DFT results

At the HSE06 on r2SCAN geometries level, an O atom (neighbours Ga at 1.87 Å (which has 4 O), In at 2.06 Å (3 O), In at 2.18 Å (5 O); 3.45 Å from the defect) at an O vacancy holding one H (charge 0; as H on metal; the missing O was bonded to 2 In and 1 Zn; nearest metals In at 1.6 Å, Zn at 2.4 Å, In at 2.4 Å, Ga at 3.0 Å and In at 3.7 Å) in low-density amorphous InGaZnO<sub>4</sub> (4.75 g/cm³) (remark: not checked against measurements; a learned potential made the glass; it may ionize in a larger cell; this form is never the stable one in HSE06) shows a contact hyperfine parameter for O-17 of -50.9 MHz, a smallest-magnitude principal component of the oxygen-17 hyperfine interaction of -41.6 MHz, a principal ¹⁷O HFCC (middle in magnitude) of -42.1 MHz and a largest-magnitude principal value of the ¹⁷O hyperfine tensor of -68.9 MHz. According to HSE06 on r2SCAN geometries, an O atom (neighbours Ga at 1.87 Å (which has 4 O), Zn at 1.94 Å (3 O), Zn at 2.11 Å (4 O), In at 2.26 Å (5 O); 2.51 Å from the defect) at an O vacancy with one H 2.1 Å away (charge 0; as H on metal; the missing O was bonded to 1 In, 1 Ga and 2 Zn; the metals nearest to the vacant site are Zn at 1.6 Å, Zn at 1.9 Å, In at 2.2 Å, Ga at 3.0 Å and Ga at 3.5 Å) in amorphous In-Ga-Zn-O (In:Ga:Zn = 1:1:2) (remark: not checked against measurements; a learned potential made the glass; it may ionize in a larger cell; this form is never the stable one in HSE06) has a contact hyperfine parameter for O-17 of -27.8 MHz, a smallest-magnitude principal component of the oxygen-17 hyperfine interaction of -22.8 MHz, a principal ¹⁷O HFCC (middle in magnitude) of -23.0 MHz and a largest-magnitude principal value of the ¹⁷O hyperfine tensor of -37.4 MHz. According to HSE06 on r2SCAN geometries, an O atom (neighbours Ga at 1.91 Å (which has 4 O), Ga at 1.96 Å (5 O), In at 2.15 Å (4 O); 5.92 Å from the defect) at an O vacancy holding one H (charge 0; as H on metal; the missing O was bonded to 3 Ga; nearest metals Ga at 1.6 Å, Ga at 2.2 Å, Ga at 2.6 Å, Ga at 2.8 Å and Ga at 3.1 Å) in a-In-Ga-O (cation ratio In:Ga = 1:2) (remark: not checked against measurements; a learned potential made the glass; this form is never the stable one in HSE06) has a contact hyperfine parameter for O-17 of -52.4 MHz, a smallest-magnitude principal component of the oxygen-17 hyperfine interaction of -39.1 MHz, a principal ¹⁷O HFCC (middle in magnitude) of -39.5 MHz and a largest-magnitude principal value of the ¹⁷O hyperfine tensor of -78.4 MHz. At the r2SCAN level, an O atom (neighbours Ga at 1.87 Å (which has 4 O), Ga at 1.91 Å (4 O), Zn at 1.94 Å (4 O); 2.72 Å from the defect) at an O vacancy holding one H (charge 0; as H on metal; the missing O was bonded to 2 Ga and 1 Zn; nearest metals Ga at 1.6 Å, Zn at 1.8 Å, Ga at 3.0 Å, Zn at 3.3 Å and Ga at 3.4 Å) in a-Ga-Zn-O (cation ratio Ga:Zn = 2:1) (remark: not checked against measurements; a learned potential made the glass; this form is never the stable one in HSE06) shows a contact hyperfine parameter for O-17 of -115 MHz, a smallest-magnitude principal component of the oxygen-17 hyperfine interaction of -100 MHz, a principal ¹⁷O HFCC (middle in magnitude) of -101 MHz and a largest-magnitude principal value of the ¹⁷O hyperfine tensor of -144 MHz. According to LAK on r2SCAN geometries, an O atom (neighbours In at 2.15 Å (which has 4 O), In at 2.22 Å (5 O), In at 2.27 Å (6 O), In at 2.31 Å (6 O); 2.85 Å from the defect) at an O vacancy with one H 2.9 Å away (charge 0; as H on metal; the missing O was bonded to 3 In and 1 Zn; the metals nearest to the vacant site are In at 2.1 Å, In at 2.2 Å, Zn at 2.3 Å, In at 2.3 Å and In at 3.6 Å) in amorphous In-Ga-Zn-O (In:Ga:Zn = 4:1:1) (remark: not checked against measurements; a learned potential made the glass; it may ionize in a larger cell; this form is never the stable one in HSE06) has a contact hyperfine parameter for O-17 of -47.6 MHz, a smallest-magnitude principal component of the oxygen-17 hyperfine interaction of -38.3 MHz, a principal ¹⁷O HFCC (middle in magnitude) of -38.6 MHz and a largest-magnitude principal value of the ¹⁷O hyperfine tensor of -65.7 MHz.